Formula, Symmetry, Case, Functional, Result
Ga2Al2P3As, P3m1, "(11-20) surface, 3.9 Å film", HSE06, ionization energy 6.3 eV
HfTiSnS6 (hafnium titanium tin sulfide), "Cm, #8", "nanosheet, 3-layer-thick film", r²SCAN+D3(BJ), ⟨d_NN⟩ 2.468 Å; height difference Δz between the highest and lowest atoms 14.77 Å; average interlayer spacing 5.878 Å